## ScRh2Sb in I4/mmm
r2SCAN meta-GGA results
volume: 16.4 Å³ per atom